Simulation summary

Cu₂GaAlO₄ (P3̄m1), biaxial ε∥ = +1.2%, (101̄0) plane / LDA+U / atomic volume: 10 Å³ per atom
SnGeSi (Pm) / LAK (remark: doubtful: it includes the strain energy of another functional's geometry) / ΔHf: 0.1 eV atom⁻¹